{"formula": "Rh2PdSb", "sg": "P4/mmm", "xc": "r2SCAN", "4d orbital population per Rh atom (occupied states)": 8.4, "Rh 4d-band center vs. EF (occupied states) [eV]": -2.47, "4d orbital population per Pd atom (occupied states)": 9.2, "Pd 4d-band center vs. EF (occupied states) [eV]": -3.40, "5s orbital population per Sb atom (occupied states)": 1.6, "Sb 5s-band center vs. EF (occupied states) [eV]": -10.20}
{"formula": "Ru2Al3", "sg": "I4/mmm", "xc": "r2SCAN", "Vzz at the Ru nucleus [×10²¹ V/m²]": -1.72, "asymmetry parameter η of the Ru EFG tensor": 0.00, "magnitude of the Ru quadrupole coupling constant [MHz]": 19.2, "frequency of the uppermost Ru NQR line [MHz]": 5.75}
{"formula": "GeNbSb", "sg": "#129", "xc": "r2SCAN", "imaginary dielectric function ε2 (interband only) at 0.5 eV": 12, "imaginary dielectric function ε2 (interband only) at 0.75 eV": 15, "imaginary dielectric function ε2 (interband only) at 1 eV": 18, "imaginary dielectric function ε2 (interband only) at 1.25 eV": 12, "imaginary dielectric function ε2 (interband only) at 1.5 eV": 12, "imaginary dielectric function ε2 (interband only) at 2 eV": 17}
{"formula": "ScPd14Au", "sg": "P4/mmm", "xc": "r2SCAN", "Vzz at the Sc nucleus [×10²¹ V/m²]": -0.91, "asymmetry parameter η of the Sc EFG tensor": 0.00, "magnitude of the Sc quadrupole coupling constant [MHz]": 4.82, "frequency of the uppermost Sc NQR line [MHz]": 1.03}